formula, case, method, remark, ¹⁷O quadrupolar coupling constant C_Q [MHz]
amorphous In-Ga-Zn-O (In:Ga:Zn = 2:1:3), "O atom (bonded to 1 In and 3 Zn; 2.67 Å from the defect) at an O vacancy holding one H (charge +1; as H on metal; the missing O was bonded to 2 In and 2 Zn; nearest metals In at 1.9 Å, Zn at 1.9 Å, In at 2.4 Å, Zn at 2.4 Å and Zn at 3.7 Å)", LAK on r²SCAN geometries, such values missed their lab check; a learned potential made the glass, -1.67